Calculated properties

Q: What does r²SCAN ΔSCF on r²SCAN+rVV10 geometries give for a surface Hf atom (bonded to 3 O and 4 F, and to O of the adsorbate; 2.2 Å below the adsorbate-free surface's top heavy atom) beside intact adsorbed dicobalt hexacarbonyl tert-butylacetylene on fluorinated m-HfO2(-111) at a coverage of 18.3 F atoms nm⁻² (coverage 0.76 per nm²) (remark: its lab check passed, but had no case like this; the surface is metastable, as it has a lower form; its calibration, in a metal, may not carry over; a bond of the surface opens; less sure, as electrons probably drifted into a level that the hole pulls down; less sure for a transition metal in a compound)?
A: The EB(Hf 4f7/2) (adsorbate-free surface E_vac = 0, calibrated to one experimental line) is 24.67 eV.

Task: estimate the RPBE result for S transport along the coincidence interface of Cu(111) with Ru(0001) (matched at 13:12 surface cells, rotated by 16.1°, Ru strained by -2.7% and -2.7%) (remark: the same calculation in r2SCAN missed its lab check; an idealized interface).
Answer: substitutional S energy relative to the most stable S site there 0.00 eV, ΔE(S_Cu–V_Cu) vs. the lowest-energy S configuration there 0.21 eV and interstitial or interstitialcy S defect energy, with the most stable S state there as zero 0.40 eV

Task: estimate the DLPNO-CCSD(T)/CBS//B3LYP-D4 plus ωB97M-V/SMD solvation result for the cleavage of the Ge–Si bond by aqueous F⁻ in the GeH2(SiH3)-SiH3 cluster model of SiGe (no further explicit waters, etchant at 1 mol/L, direct path with no adduct) (remark: this method missed its lab check; rough, as its top isn't a saddle; with so few waters the barrier may be far off; ωB97M-V's barriers for Ge and SiGe are far above those from measured etch rates).
Answer: activation free energy at 25 °C (largest rise from the reactants or any earlier minimum) 102.6 kJ/mol and log10 of the Eyring rate constant per bond (s⁻¹) at 25 °C and 1 M etchant -5.2

Q: What does r²SCAN give for a Zn atom (bonded to 4 O; 3.62 Å from the defect) at interstitial H (charge -1; as a hydroxyl; nearest metals Zn at 2.4 Å, In at 2.6 Å, Ga at 2.6 Å, Ga at 2.6 Å and Zn at 2.7 Å) in a-InGaZnO (In:Ga:Zn = 1:3:6) (remark: such values missed their lab check; a learned potential made the glass; metals trap two of the electrons, and in HSE06 such forms are almost never as stable as charge +1)?
A: The zinc-67 quadrupolar coupling C_Q is -28.9 MHz and the ηQ is 0.68.

Q: What does ωB97M-V/SMD//B3LYP-D4 give for the third TS in the oxidation of the Al-N linkage of Al(OH)2(H2O)-NH2 (cluster model of AlN) by Br2 in water (3 further explicit waters, etchant at 1 mol/L, multistep oxidation; at this point: Al-N breaks) (remark: a structure keeps a stray imaginary mode)?
A: The Wiberg bond index of the Al–N bond to the leaving group is 0.08, the central Al atomic charge (IAO) is 1.56 e and the q_IAO(leaving N) is -0.69 e.

Q: What does r²SCAN+rVV10 give for a parallel bilayer of WSi2N4 sliding from AbBcBbA BcCaCcB to AbBcBbA CaAbAaC stacking (at +4% biaxial strain, sites lettered from the bottom, anions in capitals) (remark: this method missed its lab check)?
A: The shear domain wall width (Frenkel-Kontorova model) is 6.23 nm.

Q: What does r²SCAN give for a Zn atom (bonded to 5 O; to 4 O without the defect; 3.18 Å from the defect) at interstitial H (charge -1; as a hydroxyl; nearest metals Zn at 2.5 Å, Zn at 2.8 Å, In at 2.8 Å, In at 2.8 Å and Zn at 2.8 Å) in amorphous In-Ga-Zn oxide (In:Ga:Zn = 5:1:3) (remark: such values missed their lab check; a learned potential made the glass; it may ionize in a larger cell; metals trap two of the electrons, and in HSE06 such forms are almost never as stable as charge +1; includes a lasting rearrangement of the glass; the sign means little, as η is near 1)?
A: The zinc-67 quadrupolar coupling C_Q is -23.3 MHz and the ηQ is 1.

Q: What does r²SCAN+rVV10 give for a W atom (bonded to 6 C, and to W of the surface) of intact adsorbed W(CO)6 on clean W(110) surface (coverage 0.88 per nm²) (remark: partly dissociated, with a bond stretched by over 18%; at best metastable, as a reacted form is lower)?
A: The shortest W–C bond length is 2.00 angstrom, the longest W–C bond is 2.59 angstrom, the W–W bond distance to the substrate surface is 2.71 angstrom and the z coordinate relative to the highest non-hydrogen atom of the slab without adsorbate is 2.3 angstrom.